Simulation summary

1. OH-terminated m-HfO2(-111) (terminal OH: 2.3 nm⁻², bridging OH: 2.3 nm⁻²), surface Hf atom (bonded to 6 O, and to N of the adsorbate; 1.5 Å below the adsorbate-free surface's top heavy atom; one of 2 alike) beside intact adsorbed SiH2(NEt2)2, surface coverage 0.57 nm⁻²: PBEsol ΔSCF on r2SCAN+rVV10 geometries (remark: its lab check passed, but had no case like this; its calibration, in a metal, may not carry over; less sure for a transition metal in a compound) Hf 4f7/2 core-level binding energy (CLBE, from the surface's pre-adsorption vacuum level, aligned to one measured peak) 21.00 eV